[ωB97M-V//ωB97X-D3(BJ)] gas-phase dissociative electron attachment e⁻ + TiCl2(NMe2) → TiCl(NMe2)⁻ + Cl (remark: not checked against measurements; a ground state's spin is unsure): thermochemical onset at 0 K = 4.08 eV